Simulation summary

hybrid DFT (HSE06) gives Ga on the Fe site (15-fold site) in xifengite (Fe₅Si₃) (1 of 20 replaced) an average DOS within approximately ±0.4 eV of the Fermi level of 0.222 states/eV per atom, a spin polarization near the Fermi level of -24.01 % and a largest single-site spin moment (m_max) of 2.740 μB.
DFT (r2SCAN) predicts that TiCuAl (space group Amm2, #38) has an average DOS within approximately ±0.4 eV of the Fermi level of 0.513 states/eV per atom, a spin polarization near the Fermi level of -3.21 % and a largest single-site spin moment (m_max) of 1.198 μB.
MS-PBEl predicts that Ta on the Ni site (14-fold site) in Ti₃Ni₄ (space group R-3, #148) (1 of 16 replaced) has an average DOS within approximately ±0.4 eV of the Fermi level of 0.931 states/eV per atom.
DFT (PBEsol) predicts that In substituting for Si in Fe2GaSi (space group P4/mmm) (1 in 8) has an average DOS within approximately ±0.4 eV of the Fermi level of 0.888 states/eV per atom, a spin polarization near the Fermi level of -17.80 % and a largest single-site spin moment (m_max) of 0.266 μB.
DFT (LDA) gives Mo on the Ti site in ScHfTi₂Sb₂ (space group I4mm, #107) (1 of 10 replaced) an average DOS within approximately ±0.4 eV of the Fermi level of 0.813 states/eV per atom.
hybrid DFT (HSE06) gives ZrRh₅Si (space group P4/mmm, #123) an average DOS within approximately ±0.4 eV of the Fermi level of 0.536 states/eV per atom.
DFT (PBEsol) gives Mn on the Fe site in Fe₂Co₃Pt₄ (space group C2/m, #12) (25% Mn doping) an average DOS within approximately ±0.4 eV of the Fermi level of 1.063 states/eV per atom, a spin polarization near the Fermi level of -34.19 %, a total spin moment ms of the cell of 24.92 μB and a largest single-site spin moment (m_max) of 3.243 μB.
HSE12s gives Ti substituting for Zr (13-fold site) in Zr5Ru (space group C2/m) (1 in 30) an average DOS within approximately ±0.4 eV of the Fermi level of 0.887 states/eV per atom.
HSE12s predicts that a neutral Cu-site vacancy in CuSn₂SeS₃ (space group R-3m, #166) (simulation box of 28 atoms) has an average DOS within approximately ±0.4 eV of the Fermi level of 0.266 states/eV per atom.
HSE06+D3(BJ) gives La on the Ta site in 2Ha-TaSe₂ (1 of 8 replaced) (remark: doubtful: the cells may differ in a second way, such as a distortion that only some of them made, so their differences needn't come from the stated change) an average DOS within approximately ±0.4 eV of the Fermi level of 0.281 states/eV per atom.
r2SCAN+D3(BJ)-ATM+SOC gives the neutral B interstitial in Sc₈Te (space group P-62m, #189) (simulation box of 27 atoms) an average DOS within approximately ±0.4 eV of the Fermi level of 1.033 states/eV per atom.
DFT (PBEsol) predicts that C on the N site in Ti₃GaN₂ (space group P6₃/mmc, #194) (1 of 16 replaced) has an average DOS within approximately ±0.4 eV of the Fermi level of 0.467 states/eV per atom.
r2SCAN+D3(BJ)-ATM predicts that Ti₆RuAlC₄ (space group P-6m2, #187) has an average DOS within approximately ±0.4 eV of the Fermi level of 0.367 states/eV per atom.
DFT (PBEsol) predicts that Y on the Sc site in ScPdSi (space group P31m, #157) (1 of 9 replaced) has an average DOS within approximately ±0.4 eV of the Fermi level of 0.533 states/eV per atom.
vdW-DF3-opt1 predicts that In substituting for Al in ScRhGaAl4 (space group P4/mmm) (1 in 16) has an average DOS within approximately ±0.4 eV of the Fermi level of 0.297 states/eV per atom.
BEEF-vdW predicts that Bi on the Ti site in GdFeO3-type LaTiO₃ (1 of 8 replaced) has an average DOS within approximately ±0.4 eV of the Fermi level of 0.548 states/eV per atom.
DFT (PBEsol) gives neutral antisite Cu on the Al sublattice (site 1 of 3) in La₂Cu₃ZnAl₄ (space group P-4m2, #115) (simulation box of 30 atoms) an average DOS within approximately ±0.4 eV of the Fermi level of 0.621 states/eV per atom.
rev-vdW-DF2 gives a neutral Ti-on-W antisite (site 1 of 3) in TiTa6W5 (space group Immm) (24-atom cell) an average DOS within approximately ±0.4 eV of the Fermi level of 0.987 states/eV per atom.
r2SCAN+rVV10 gives Br on the Te site (site 4 of 4) in Sn₄AsTe₇ (space group P-3m1, #164) (1 of 21 replaced) an average DOS within approximately ±0.4 eV of the Fermi level of 0.386 states/eV per atom.
DFT (r2SCAN) gives NaCu₄Se₃S (space group P3m1, #156) an average DOS within approximately ±0.4 eV of the Fermi level of 0.282 states/eV per atom.
DFT (r2SCAN) gives V₂Cu₃Au (space group Pm, #6) an average DOS within approximately ±0.4 eV of the Fermi level of 0.738 states/eV per atom.
optPBE-vdW gives Co on the Ir site in TiIrPdCu (space group F-43m, #216) (1 of 8 replaced) an average DOS within approximately ±0.4 eV of the Fermi level of 0.415 states/eV per atom, a spin polarization near the Fermi level of 0.76 %, a total spin moment ms of the cell of 0.162 μB and a largest single-site spin moment (m_max) of 0.261 μB.
r2SCAN+SOC gives Ti₆ZnGa (space group Pm-3, #200) an average DOS within approximately ±0.4 eV of the Fermi level of 1.070 states/eV per atom.
BEEF-vdW gives Li on the Au site in La₆Ir₂CoAu (space group R3, #146) (1 of 4 replaced) an average DOS within approximately ±0.4 eV of the Fermi level of 0.860 states/eV per atom.